| compound | method | remark | result |
|---|---|---|---|
| a-GeAsSe (atomic ratio Ge:As:Se = 12:43:45) | r²SCAN+rVV10 | a learned potential made the glass | mass density ρm 4.453 g cm⁻³; elastic modulus (E) 18.0 GPa; mean coordination 2.67; mean bond length ⟨d⟩ 2.436 Å; formation energy per atom (E_form) -0.0488 eV atom⁻¹ |
| a-Hf–Al–O–N (23.5 at.% Hf, 17.7 at.% Al, 29.4 at.% O and 29.4 at.% N) | r²SCAN+rVV10 | a learned potential made the glass | mass density ρm 7.477 g cm⁻³; elastic modulus (E) 161 GPa; mean cation coordination number 5.07; mean bond length ⟨d⟩ 2.027 Å; formation energy per atom (E_form) -2.48 eV atom⁻¹ |
| amorphous Si79Sr14Ba7 oxynitride with 77% N | r²SCAN+rVV10 | a learned potential made the glass | mass density ρm 3.485 g cm⁻³; elastic modulus (E) 148 GPa; mean cation coordination number 4.68; mean bond length ⟨d⟩ 2.068 Å; formation energy per atom (E_form) -1.58 eV atom⁻¹ |
| amorphous FeCoSiB alloy (atomic ratio Fe:Co:Si:B = 55:13:12:20) | DFT (r2SCAN) | a learned potential made the glass | mass density ρm 7.057 g cm⁻³; mean coordination 11.9; mean bond length ⟨d⟩ 2.447 Å; formation energy per atom (E_form) -0.0640 eV atom⁻¹ |
| a-SiAsSbS (atomic ratio Si:As:Sb:S = 19:15:12:54) | r²SCAN+rVV10 | a learned potential made the glass | mass density ρm 2.873 g cm⁻³; elastic modulus (E) 14.3 GPa; mean coordination 2.67; mean bond length ⟨d⟩ 2.297 Å; formation energy per atom (E_form) -0.399 eV atom⁻¹ |
| a-Zn–Al–In–O (29.4 at.% Zn, 14.2 at.% Al, 2.3 at.% In and 54.1 at.% O) | r²SCAN+rVV10 | a learned potential made the glass | mass density ρm 4.695 g cm⁻³; elastic modulus (E) 99.8 GPa; mean cation coordination number 4.25; mean bond length ⟨d⟩ 1.937 Å; formation energy per atom (E_form) -2.13 eV atom⁻¹ |
| a-Hf–Te–O (13.3 at.% Hf, 20 at.% Te and 66.7 at.% O) | r²SCAN+rVV10 | a learned potential made the glass | mass density ρm 6.581 g cm⁻³; elastic modulus (E) 66.0 GPa; mean cation coordination number 4.82; mean bond length ⟨d⟩ 2.029 Å; formation energy per atom (E_form) -2.14 eV atom⁻¹ |
| amorphous In31Ga25Al24Sn20 oxide | r²SCAN+rVV10 | a learned potential made the glass | mass density ρm 5.686 g cm⁻³; elastic modulus (E) 129 GPa; mean cation coordination number 5.16; mean bond length ⟨d⟩ 1.998 Å; formation energy per atom (E_form) -2.16 eV atom⁻¹ |